- Cu2NiGe(0001) surface [P-3m1], slab: large: RPBE DFT-RPBE CH3 adsorption energy 1.20 eV
- SmPd2Pb(001) surface [Pmma]: RPBE DFT-RPBE CH3 adsorption energy 0.98 eV